With LDA+SOC, we obtain for the (110) face of orthorhombic FeIr2Rh (Pmm2) (thickness t = 4.3 Å) (remark: not the ground state) a N(E) within ~0.2 eV of EF of 1.427 states/eV per atom, a highest spin magnetic moment among all atomic sites of 2.567 μB and a maximum absolute local orbital moment of 0.094 μB. Calculations on the (0001) face of rhombohedral Ag6Al (R-3) (thickness t = 9.3 Å) with DFT-LDA yield a N(E) within ~0.2 eV of EF of 0.308 states/eV per atom. With r²SCAN, we obtain for the (001) face of orthorhombic TaPt2 (Pnma) (thickness t = 8.5 Å) a N(E) within ~0.2 eV of EF of 0.458 states/eV per atom. Calculations on the (001) face of cubic Ir4InSe8 (F-43m) (thickness t = 10.6 Å) with GGA-PBEsol yield a N(E) within ~0.2 eV of EF of 0.521 states/eV per atom. Calculations on the (001) surface of TiCoNi2Si2 (P21/m) (13.9 Å film) with DFT-LDA yield a N(E) within ~0.2 eV of EF of 0.701 states/eV per atom. Calculations on the (110) face of tetragonal Cr8Ru (I4/mmm) (thickness t = 6.0 Å) with GGA-PBEsol (remark: doubtful) yield a N(E) within ~0.2 eV of EF of 1.166 states/eV per atom and a highest spin magnetic moment among all atomic sites of 1.492 μB. Calculations on the (11-20) surface of Mg4Pd3Au (R-3m) (11.2 Å film) with HSE yield a N(E) within ~0.2 eV of EF of 0.307 states/eV per atom. Calculations on the (110) face of orthorhombic CaZnIn4 (Cmcm) (thickness t = 8.6 Å) with GGA-PBEsol (remark: doubtful) yield a N(E) within ~0.2 eV of EF of 0.408 states/eV per atom. Calculations on the (11-20) face of rhombohedral BaRhZn2 (R3m) (thickness t = 4.4 Å) with GGA-PBEsol yield a N(E) within ~0.2 eV of EF of 0.393 states/eV per atom. With r²SCAN, we obtain for the (001) face of monoclinic Y2FeC2 (C2/m) (thickness t = 22.5 Å) a N(E) within ~0.2 eV of EF of 0.450 states/eV per atom, a spin polarisation of the electronic states near the Fermi level of -14.54 % and a highest spin magnetic moment among all atomic sites of 1.930 μB. Calculations on a (11-20) film of Ti6GaN (about 12 Å thick (on the ordered crystal's own axes)) with mBEEF yield a N(E) within ~0.2 eV of EF of 1.094 states/eV per atom. Calculations on the (110) face of cubic ZrMnRh2 (Fm-3m) (thickness t = 4.4 Å) with HSE yield a N(E) within ~0.2 eV of EF of 0.354 states/eV per atom, a spin polarisation of the electronic states near the Fermi level of -2.75 % and a highest spin magnetic moment among all atomic sites of 4.393 μB. Calculations on a (010) surface slab of Au5Cu (thickness ≈ 8 Å, indexed as {11-20} in the underlying hexagonal cell) with optPBE-vdW yield a N(E) within ~0.2 eV of EF of 0.326 states/eV per atom. Calculations on cubic Fe3As (Pm-3m) with rVV10+SOC yield a N(E) within ~0.2 eV of EF of 1.455 states/eV per atom, a highest spin magnetic moment among all atomic sites of 2.007 μB and a maximum absolute local orbital moment of 0.051 μB. With GGA-PBEsol, we obtain for the (001) face of orthorhombic AgCu3 (Imma) (thickness t = 14.7 Å) (remark: doubtful) a N(E) within ~0.2 eV of EF of 0.305 states/eV per atom. With r2SCAN+D3(BJ)-ATM, we obtain for the (100) face of tetragonal CaPt2GaSi (P4/nmm) (thickness t = 6.2 Å) a N(E) within ~0.2 eV of EF of 0.398 states/eV per atom.